Calculated properties

Sc6CuAuIn4 (I4/mmm, No. 139), ε_biax = +1.5% in the (001) plane by DFT (r2SCAN) → DOS near E_F (about ±0.4 eV) 0.701 states/eV per atom, strain-induced change in total energy 1.508 meV/atom, average in-plane stress (tensile positive) 0.917 GPa
LaScO3 (P-6m2) by DFT (r2SCAN) (remark: without LO-TO splitting) → ω_max(Γ) 655 cm⁻¹
ScGa2AlN4 (P-4m2), -3% biaxial strain in the (110) plane by optB88-vdW → strain-induced change in total energy 15.35 meV/atom, average in-plane stress (tensile positive) -6.967 GPa
Ba3S2Se (P-3m1, No. 164) by DFT (PBEsol) → calculated E_g 1.91 eV
pyrite-type GeN2 by DFT (PBEsol) → atomic volume 8.6 Å^3/atom
NiMoO3 (R-3, No. 148), +2% equibiaxial strain in (0001), other strain components zero by r²SCAN+rVV10 → DOS near E_F (about ±0.2 eV) 0.347 states/eV per atom, degree of spin polarisation around E_F 63.48 %, highest spin moment of any atom 1.511 μB, strain-induced change in total energy 11.44 meV/atom, average in-plane stress (tensile positive) 8.476 GPa
ordered BeTe0.5S0.5 (P2/m, No. 10) by MACE-MPA-0+D3(BJ) (machine-learned potential) → bulk modulus B 35 GPa
Cs4Cu3Ag (Pmm2, No. 25), ε_biax = -1% in the (001) plane by r²SCAN+D3(BJ)-ATM → calculated E_g 0.00 eV
W2CuNi (Pmm2, No. 25) by DFT (LDA) → DOS near E_F (about ±0.2 eV) 0.739 states/eV per atom, Fermi-surface average of v_F 3.443 10⁵ m/s
MgPtCuGa (F-43m, No. 216) by MACE-MPA-0 (machine-learned potential) → heat of formation -0.48 eV per atom
TiMnTe4 (P-3m1, No. 164), pressurized to 1 GPa by rVV10 → lowest q = 0 optical phonon frequency ν_opt (minus sign if imaginary) 28.54 cm⁻¹
BeZnS2 (Pmn21) by hybrid DFT (HSE06) → heat of formation -1.06 eV per atom